DFT results

gas-phase ligand exchange CuI + Al(N(CH3)2)3 → Cu(N(CH3)2) + Al(N(CH3)2)2I; ωB97X-D3(BJ); r_Cu–N (new bond in product 1) 1.83 Å; MBO of the newly formed Cu–N bond in product 1 0.94; Hirshfeld charge of Cu in the first product 0.36 e; length of the newly formed Al–I bond in the second product 2.46 Å; Mayer bond order of the second product's new aluminum–iodine bond 1.13; Hirshfeld charge of the aluminum atom in the second product 0.52 e
product complex of the gas-phase ligand exchange Cu(iPr-amd) + SiH(CH3)3 → CuH + Si(CH3)3(N(C(CH3)(NCH(CH3)2))(CH(CH3)2)), singlet; iPr-amd: N,N'-diisopropylacetamidinate; ωB97X-D3(BJ); length of the Cu–N bond that is cleaved in the reaction 1.96 Å; Mayer bond index of the Cu-N bond that the reaction cleaves 0.42; length of the Si–H bond that is cleaved in the reaction 4.14 Å; Mayer bond index of the Si-H bond that the reaction cleaves 0.00; copper–hydrogen distance for the bond that the reaction forms 1.52 Å; Mayer bond index of the Cu-H bond that the reaction creates 0.98